| formula | case | method | result |
|---|---|---|---|
| pair of neutral F and Ne atoms in vacuum | lowest electronic state found, positive if the Ne end is positive | scalar-relativistic r²SCAN | dipole moment function μ(R) at R = 0.3 Å -0.80 D; dipole moment function μ(R) at R = 0.35 Å -0.90 D; dipole moment function μ(R) at R = 0.4 Å -0.35 D; dipole moment function μ(R) at R = 0.45 Å -0.53 D; dipole moment function μ(R) at R = 0.5 Å -0.83 D; dipole moment function μ(R) at R = 0.6 Å -1.58 D |
| gaseous Hf(vinyl)4 | - | PBE0-D3(BJ) | dipole moment μ 0.00 D; HOMO level -7.44 eV; calculated HOMO–LUMO gap 6.38 eV; zero-point correction 426.4 kJ/mol; S°_298 500 J/(mol K); harmonic vibrational frequency of the most intense IR band 539 cm⁻¹ |
| pair of neutral Ar and Kr atoms in vacuum | lowest electronic state found, positive if the Kr end is positive | scalar-relativistic r²SCAN | dipole moment function μ(R) at R = 0.2 Å 0.44 D; dipole moment function μ(R) at R = 0.25 Å -1.53 D; dipole moment function μ(R) at R = 0.3 Å -2.42 D; dipole moment function μ(R) at R = 0.35 Å -2.59 D; dipole moment function μ(R) at R = 0.4 Å -2.73 D; dipole moment function μ(R) at R = 0.45 Å -0.72 D |
| pair of neutral Si and Cl atoms in vacuum | lowest electronic state found, positive if the Cl end is positive | scalar-relativistic r²SCAN | dipole moment function μ(R) at R = 1.5 Å 2.38 D; dipole moment function μ(R) at R = 1.6 Å 1.95 D; dipole moment function μ(R) at R = 1.8 Å 0.92 D |
| gaseous SiMe(NMe2)3 | - | PBE0-D3(BJ) | dipole moment μ 0.22 D; HOMO level -5.94 eV; calculated HOMO–LUMO gap 5.69 eV; zero-point correction 749.2 kJ/mol; S°_298 527 J/(mol K); harmonic vibrational frequency of the most intense IR band 2968 cm⁻¹ |
| gaseous [LuI3]2 | - | PBE0-D3(BJ) | dipole moment μ 0.01 D; HOMO level -7.77 eV; calculated HOMO–LUMO gap 4.75 eV; zero-point correction 9.4 kJ/mol; S°_298 606 J/(mol K); harmonic vibrational frequency of the most intense IR band 176 cm⁻¹ |
| an isolated pair of neutral Br and Zr atoms | lowest electronic state found, positive if the Zr end is positive | scalar-relativistic r²SCAN | dipole moment function μ(R) at R = 2.2 Å 1.97 D |
| gaseous CuF(NH2) | name: amidofluorocopper | ωB97M-V without VV10//ωB97X-D3(BJ) | molecular dipole moment 5.02 D |
| gaseous SiMe(SH) | name: methyl(sulfanyl)silicon | ωB97M-V without VV10//ωB97X-D3(BJ) | molecular dipole moment 0.49 D |
| gaseous FeCpCl | name: chloro(cyclopentadienyl)iron | ωB97M-V without VV10//ωB97X-D3(BJ) | molecular dipole moment 3.28 D |
| pair of neutral S and V atoms in vacuum | lowest electronic state found, positive if the V end is positive | scalar-relativistic r²SCAN | dipole moment function μ(R) at R = 1.1 Å -0.53 D; dipole moment function μ(R) at R = 1.2 Å 0.20 D; dipole moment function μ(R) at R = 1.3 Å 0.95 D; dipole moment function μ(R) at R = 1.4 Å 1.75 D; dipole moment function μ(R) at R = 1.5 Å 2.35 D; dipole moment function μ(R) at R = 1.6 Å 2.89 D |
| gaseous WO2I | - | PBE0-D3(BJ) | permanent dipole moment 2.78 D; HOMO energy -7.70 eV; calculated HOMO-LUMO gap 3.93 eV; vibrational zero-point energy 17.0 kJ/mol; absolute entropy at 298 K and standard pressure 347 J/(mol K) |
| gaseous MoSF2 | name: difluorosulfidomolybdenum | ωB97M-V without VV10//ωB97X-D3(BJ) | molecular dipole moment 0.40 D |
| gaseous Al(C4H10O)Cl3 (C4H10O has SMILES CCOCC) | from the crystal with space group P21/c, 4 formula units per primitive cell | rev-vdW-DF2 | molecular dipole moment 7.20 D; harmonic wavenumber of the lowest-frequency vibrational mode 32 cm⁻¹; mean r(Al–Cl) 2.123 Å; mean r(Al–O) 1.897 Å |
| gaseous NMe | name: methylnitrogen | ωB97M-V without VV10//ωB97X-D3(BJ) | molecular dipole moment 2.18 D |
| gaseous Ta(CH3O)I4 | - | ωB97X-D3(BJ) | molecular dipole moment 3.82 D |